Computed values

C40 CrSi2, (0001)-plane biaxial strain: -1.5% by TASK -> computed bandgap 0.6 eV; vs experimental value: unstrained CrSi2 (P6222): band gap 0.3 eV (approximate)
Mo2Se8TaW (P3m1, No. 156) by vdW-DF2 -> enthalpy of formation -0.6 eV atom⁻¹